{"formula": "SnSi3Ge4", "sg": "P-43m", "xc": "LDA", "energy of mixing from SiGe and SnGe in the F-43m structure [meV/atom]": 32.70}
{"formula": "tetragonal Pb2Pd(101) surface", "sg": "I4/mcm, #140", "case": "11.1 Å thick film", "xc": "PET-OMat-S (machine-learned potential)", "surface energy [J/m²]": 0.46}
{"formula": "monoclinic Co2VTiSi2(010) surface", "sg": "P2_1/m, #11", "case": "7.3 Å thick film", "xc": "PBE", "work function [eV]": 4.55}
{"formula": "AgIn", "sg": "P3m1", "case": "(11-20) surface, 9.4 Å film", "xc": "LDA", "remark": "doubtful", "density of states within about 0.2 eV of the Fermi level [states/eV per atom]": 0.319}
{"formula": "Pt", "case": "(111) film, about 14 Å thick, with Au for the outermost Pt", "xc": "PW91", "density of states within about 0.2 eV of the Fermi level [states/eV per atom]": 1.216}
{"formula": "orthorhombic PtRu3(100) surface", "sg": "Imm2, #44", "case": "8.1 Å thick film", "xc": "PBEsol", "density of states within about 0.2 eV of the Fermi level [states/eV per atom]": 1.488}
{"formula": "rhombohedral SnGe", "sg": "R-3m, #166", "case": "Ta atom occupying a Sn lattice site, 1 out of 14", "xc": "MS2", "remark": "doubtful", "density of states within about 0.4 eV of the Fermi level [states/eV per atom]": 0.209}
{"formula": "rock-salt ZrN", "sg": "Fm-3m", "xc": "r2SCAN", "density of states within about 0.4 eV of the Fermi level [states/eV per atom]": 0.313}